Within optB88-vdW//r2SCAN+rVV10, MoCl5 adsorbed on a full inhibitor layer of 1,3-diisopropylimidazol-2-ylidene (bound by IiPr → IiPr*; 0.9 per nm²) on amorphous Al2O3 with 7.2 OH per 100 Å² of surface (1.11 nm² cell) (remark: not checked against measurements; one patch of a glass that a learned potential made; the slab has a lower form) is found to have a ΔE_ads for the molecularly adsorbed state (negative = stable) of -2.21 eV.

Within r2SCAN+rVV10//rev-vdW-DF2, CpH adsorbed on Ni/Si-terminated NiSi(010) (axes b < a < c) (remark: the same calculation in rev-vdW-DF2 missed its lab check on binding energies) is found to have an adsorption Gibbs free energy ΔG_ads(T, p) at T = 200 °C and p = 10 Pa, harmonic approximation of -1.27 eV, an adsorption Gibbs free energy ΔG_ads(T, p) at T = 300 °C and p = 10 Pa, harmonic approximation of -0.98 eV and an adsorption Gibbs free energy ΔG_ads(T, p) at T = 400 °C and p = 10 Pa, harmonic approximation of -0.69 eV.

Within HSE06, Cu_Hf in free-standing monolayer 1T-HfS2 (remark: not checked against measurements) is found to have a formation energy when neutral (from fcc Cu and hcp Hf) of 6.89 eV.

A Zn atom (bonded to 4 O; 3.60 Å from the defect) at interstitial H (charge -1; as a hydroxyl; nearest metals Zn at 2.4 Å, Zn at 2.5 Å, In at 2.7 Å, In at 2.8 Å and Ga at 3.2 Å) in amorphous InGaZnO4 cooled from the melt at 270 K/ps was studied in r2SCAN (remark: not checked against measurements; a learned potential made the glass; metals trap two of the electrons, and in HSE06 such forms are almost never as stable as charge +1; without the cell's charged background, about 0.2 eV higher per unit of positive charge; with the core hole its sign may differ), where its initial-state Zn 1s core-level binding energy shift relative to the Zn average in the defect-free film equals -0.13 eV and its initial-state Zn 1s core-level binding energy shift relative to the same atom in the defect-free structure equals -0.14 eV.

Within r2SCAN, heavily tungsten-doped In2O3 (Ia-3) with 6.25% indium-site substitution (1.9×10²¹ cm⁻³) (periodic array of neutral dopants, site beside 6 O, at the undoped r2SCAN lattice, site symmetry 2, no spin-orbit coupling) (remark: not checked against measurements; another form is close in energy, and other methods may prefer it) is found to have a mean energy of the second-lowest majority-spin W d level in the conduction band (above the valence band edge) of 4.26 eV, a bottom of the second-lowest majority-spin W d level in the conduction band (above the valence band edge) of 4.09 eV, a top of the second-lowest majority-spin W d level in the conduction band (above the valence band edge) of 4.48 eV, a filling of the second-lowest majority-spin W d level in the conduction band of 0.0 % and a share on W of the second-lowest majority-spin W d level in the conduction band of 56 %.

Within RPBE//r2SCAN+rVV10, the etch step (*CH2)2(*O)SiF + HCl(g) → (*CH2)2SiClF + *OH (HCl breaking the Si-O back bond; CH2 in place of two of the site's O neighbours) on hydroxylated α-cristobalite SiO2(101) (4.9 OH/nm², single silanols) (1.63 nm² cell) (remark: r2SCAN+rVV10 missed its lab check on barriers; a higher saddle may lie on the way; the saddle covers only a later part of the step; the saddle covers only part of the step) is found to have a barrier height ΔE‡ above the adsorbed pre-reaction complex of 2.23 eV, a ΔE‡ measured from the separated reactants of 2.07 eV and a reverse barrier height of 1.21 eV.

C on Si's site next to interstitial H in β-Si3N4 (P63/m) (charge -1) was studied in r2SCAN (remark: such values missed their lab check), where its initial-state N 1s core-level binding energy shift relative to the pristine crystal, averaged over 2 atoms at 1.5 Å from the defect center (lower value of 2 inequivalent site types at that distance) equals 0.00 eV, its N 1s BE shift vs. defect-free bulk in the initial-state approximation (single atom 1.5 Å from the defect centre, higher-valued of 2 environments at this distance) equals 0.13 eV, its Si 2p binding-energy shift from the defect-free crystal in the initial-state approximation (average of 2 atoms 2.7 Å from the defect center) equals -0.46 eV, its ΔEB(N 1s) w.r.t. perfect bulk (initial-state approx., 1 atom, 2.7 Å from defect center) equals -0.52 eV, its Si 2p binding-energy shift from the defect-free crystal in the initial-state approximation (average of 2 atoms 2.8 Å from the defect center) equals -0.41 eV and its ΔEB(N 1s) w.r.t. perfect bulk (initial-state approx., 1 atom, 2.9 Å from defect center) equals -2.98 eV.

wurtzite AlN with In on 16.7% of the cation sites and Gd on 16.7% of the cation sites (stress-free, one quasi-random Al32In8Gd8N48 cell) was studied in r2SCAN+rVV10, where its c-axis longitudinal acoustic velocity with piezoelectric stiffening equals 7.62 km/s.

BHCl2(ads) → BCl2(ads) + H(ads) on the Mo(321) surface was studied in harmonic transition-state theory on rev-vdW-DF2 (remark: this method missed its lab check on barriers; a reactant or product has no intact minimum), where its log10(kf/s⁻¹) at 200 °C equals 8.0, its log10(kf/s⁻¹) at 300 °C equals 9.0, its log10(kf/s⁻¹) at 400 °C equals 9.7 and its common logarithm of the reaction probability per molecule striking the surface from the gas at 300 °C equals 0.0.

A surface Al atom (bonded to 6 Ni and 4 Al, and to C of the adsorbate; level with the adsorbate-free surface's top heavy atom) beside intact adsorbed CH2 on pristine NiAl (110) facet (coverage 1.08 per nm²) was studied in r2SCAN+rVV10, where its shortest Al–Ni bond equals 2.43 Å, its max. Al-Ni bond distance equals 2.55 Å, its shortest Al–Al bond length equals 2.83 Å, its largest bonded Al–Al distance equals 2.96 Å and its aluminum–carbon bond distance to the adsorbate equals 2.07 Å.

A Si atom (bonded to 1 H at 1.50 Å and 4 O at 1.69 to 1.74 Å; bonded to the added H; 5.1 Å into the amorphous SiO2 from the interface at the C face (000-1) of 4H-SiC) at interstitial H (charge -1; 4.7 Å into the amorphous SiO2 from the interface at the C face (000-1) of 4H-SiC) in a stack of 4H-SiC with SiO2 films on its polar faces was studied in PBEsol ΔSCF on HSE06 geometries (remark: atoms' shifts narrowly missed their lab check; one small model of the interface; the frozen core made Si's shifts 12% too large in test molecules; includes this model's interface dipole), where its Si 2p XPS chemical shift from the mean binding energy in the defect-free 4H-SiC interior equals 0.35 eV, its silicon 2p chemical shift excluding final-state screening, referred to the average photoemission line inside the defect-free SiC (4H polytype) equals -0.99 eV and its Si 2p final-state shift with respect to the mean line in the interior of pristine 4H-SiC equals 1.34 eV.

the gas-phase dissociative ionization e⁻ + CHF2CHF2 → CHF2⁺ + CHF2 + 2 e⁻ (parent molecule: 1,1,2,2-tetrafluoroethane) was studied in B2GP-PLYP-D3(BJ)//ωB97X-D3(BJ) (remark: this method's mean absolute error is over its lab check's limit), where its thermochemical threshold Eth(0 K) equals 12.58 eV.

Within HSE06, a Ti interstitial in GaN (charge +1, spin 3/2, about C3v symmetry, nucleus: Ga with 4 N at 1.92 to 2.04 Å and 1 Ti at 2.56 Å, 2.56 Å from the atom with the most spin, mean of 3 alike) (remark: the ground state is unsure; the isotropic part lacks core polarization) is found to have a ⁶⁹Ga isotropic hyperfine coupling of -18.8 MHz and a ⁶⁹Ga anisotropic hyperfine parameter b (A∥ = a + 2b) of 3.02 MHz.

Within HSE06 ΔSCF on r2SCAN+rVV10 geometries, a C atom (bonded to H and 2 C; one of 5 alike) of intact adsorbed aniline on pristine AlN (10-10) facet (coverage 1.08 per nm²) (remark: its lab check passed, but had no case like this) is found to have a BE(C 1s) relative to E_vac of the surface prior to adsorption (single-line experimental calibration) of 290.41 eV.

the H–Pt pair (neutral atoms, isolated) (lowest electronic state found, relative to the separate atoms) was studied in scalar-relativistic MP2 (remark: not checked against measurements; lacks spin-orbit coupling, which matters here), where its E_int at R = 1 Å equals 3.735 eV, its E_int at R = 1.1 Å equals 0.110 eV, its E_int at R = 1.2 Å equals -1.953 eV and its E_int at R = 1.3 Å equals -3.031 eV.

Within RPBE//r2SCAN+rVV10, the reaction F(g) → F(surface) on initially bare W(110), after adsorbing 28.3 F per nm² (0.85 nm² cell) (remark: r2SCAN+rVV10 missed its lab check; a rebuilt layer, which a real surface needn't reach) is found to have an integral reaction energy at this coverage, averaged from zero coverage of -4.18 eV.

Cu on Hf's site in monoclinic HfO2 (P21/c) (net spin 1 μB at charge 0 and 2 μB at charge -1, in a metastable form at charge 0) was studied in r2SCAN (remark: the same atoms are lower as another defect; may be a broken-symmetry spin state; the spin is unsure; the host also self-traps holes; from an extrapolated curve; such barriers missed their lab check, and real ones can be far lower), where its classical hole-capture energy barrier from the crossing of the configuration-coordinate curves, initial charge -1 equals 0.12 eV and its Marcus hole-capture barrier, q = -1 equals 0.15 eV.

the surface reaction Ti(NH2)F* + H* ⟶ Ti(NH2)* + HF* on the N/Ti-terminated TiN(100) slab was studied in r2SCAN+rVV10//rev-vdW-DF2 (remark: the same calculation in rev-vdW-DF2 missed its lab check; freeing the products takes more than this barrier; a much lower path may exist; a reactant or product has no intact minimum), where its Ea relative to separately adsorbed reactants equals 2.77 eV.

Within PBEsol, Sb diffusion along the Σ5 (310)[001] symmetric tilt grain boundary in fcc Cu (remark: the same calculation in r2SCAN missed its lab check; may depend on the cell's width) is found to have a migration energy of the Sb–vacancy pair on Cu sites along [1-30] of 1.32 eV.

Within HSE06 (relaxed in HSE06), a substitutional chlorine impurity (Cl_O) in amorphous In-Ga-Zn-O of composition In:Ga:Zn = 2:1:2 (at an O site originally bonded to Ga at 1.82 Å, In at 2.17 Å, In at 2.27 Å, In at 2.31 Å) (remark: a learned potential made the glass; not checked against measurements; one site in one model) is found to have a (1+/1−) CTL below the CBM of -1.01 eV.

the Σ7 (0001) twist grain boundary in hcp Ru was studied in PBEsol (remark: not checked against measurements), where its work of separation per unit area equals 4.85 J/m2.

Within ωB97M-V/C-PCM//B3LYP-D4, the Si–O bond-breaking reaction of the SiO2 model cluster SiF3-OSi(OH)3 with HF and H3PO4 in water (3 further explicit waters, etchant at 1 mol/L, its parts already together, associative path) (remark: this method missed its lab check; the change with temperature is unreliable) is found to have a log10 of the reaction rate per bond in 1/s from the Eyring equation at 80 °C with the preassociated etchant complex at 1 M of 3.6 and a log10 of the reaction rate per bond in 1/s from the Eyring equation at 160 °C with the preassociated etchant complex at 1 M of 3.2.

the gas-phase dissociative electron attachment e⁻ + SiMe3(iPr) → SiMe2(iPr) + CH3⁻ was studied in PBE0-D3(BJ)//ωB97X-D3(BJ) (remark: not checked against measurements), where its thermochemical threshold Eth(0 K) equals 3.86 eV.

Within optB88-vdW//rev-vdW-DF2, the reaction CCHCHCHC* → CHCHCHC* + C* on Si-terminated hexagonal MoSi2(10-11) (remark: not checked against measurements) is found to have a ΔE_rxn (species adsorbed separately) of 0.35 eV.

Within CCSD(T)//ωB97X-D3(BJ), gaseous ZrI3 (name: zirconium triiodide) is found to have an ionisation energy (vertical) of 7.41 eV.

Sr2Bi3 (Pnna) (r2SCAN structure, axes c < b < a) was studied in r2SCAN+SOC + Boltzmann transport with a constant mean free path (remark: the same calculation in r2SCAN missed its lab check; without dispersion, so weakly bound layers or chains may lie too far apart; so anisotropic that a polycrystal's value can lie far from the mean), where its normal Hall coefficient at 295 K (low field along a, negative for n-type conduction) equals 5.29 ×10⁻¹⁰ m³/C, its ordinary Hall coefficient R0 at 295 K in a weak field parallel to b (negative for electron-like carriers) equals -17.2 ×10⁻¹⁰ m³/C, its low-field ordinary RH (295 K, H ∥ c) equals -21.5 ×10⁻¹⁰ m³/C and its orientationally averaged weak-field ordinary Hall coefficient at 295 K equals -11.1 ×10⁻¹⁰ m³/C.

The (110) surface of CuAl (C2/m) (outer planes as cut: Al/Al/Cu/Al at depths of 0.0/0.5/0.9/1.3 Å, axes: 12.1 × 4.1 × 6.9 Å) was studied in optB88-vdW//rev-vdW-DF2 (remark: not checked against measurements), where its work function φ equals 4.58 eV.

the reaction Rh(acac)3* → Rh(CH3C(O)CHC(CH2)O)(acac)2* + H* on Rh(111) precovered with 3.8 NH per nm² (1.57 nm² cell, acac: acetylacetonate) was studied in harmonic transition-state theory on optB88-vdW//rev-vdW-DF2 (remark: the same calculation in rev-vdW-DF2 missed its lab check on clean surfaces' barriers; any barrier to entering the layer is left out; may be too fast, as any rise to the separated fragments isn't counted), where its log10 of the probability of reaction per impinging gas molecule at 300 °C, provided the layer does not block it equals -0.1.

Within HSE06 on r2SCAN geometries, a Ga atom (bonded to 4 O at 1.81 to 1.86 Å) (the lower in coupling of 2 such) in amorphous Ga2O3 (defect-free, quenched sample 4) (remark: such values missed their lab check; a learned potential made the glass) is found to have a ⁷¹Ga quadrupolar coupling constant C_Q of 8.0 MHz.

Within r2SCAN-D4//ωB97X-D3(BJ), the gas-phase dissociative ionization e⁻ + CH2=C=CH2 → CH2C≡CH + H⁺ + 2 e⁻ (parent molecule: allene) is found to have a thermochemical threshold Eth(0 K) of 17.28 eV.

the gas-phase dissociative ionization e⁻ + GeH2(NCMe) → GeH2⁺ (as loosely held pieces) + MeCN + 2 e⁻ (NCMe: acetonitrile) was studied in r2SCAN-D4//ωB97X-D3(BJ) (remark: not checked against measurements), where its thermochemical threshold Eth(0 K) equals 9.72 eV.

the ligand-exchange pathway from TiI4 + Al(CH3)2Cl to TiClI3 + Al(CH3)2I in the gas phase was studied in ωB97X-D3(BJ), where its Ti-Cl bond length in the first product (bond formed by the reaction) equals 2.15 Å, its Ti–Cl Mayer bond order in the first product (new bond) equals 1.23, its partial atomic charge (Hirshfeld) on Ti in product 1 equals 0.23 e, its Al-I distance (new bond, second product) equals 2.47 Å, its Al–I Mayer bond order in the second product (new bond) equals 1.13 and its q_Hirshfeld(Al) in product 2 equals 0.53 e.